Mo((CH3)3CN)2Cl2 adsorbed on Mo(110) precovered with 14.3 Al per nm², 1.75 nm² cell by rev-vdW-DF2 (remark: an adsorbed state may be short-lived; it may split as it lands) → maximum Mo-Cl bond length within the adsorbate 2.70 angstrom